First-principles data

[HSE06] Hf5NbRu4 (P4/mmm), (101) surface, 12.6 Å film: calculated E_gap = 0.00 eV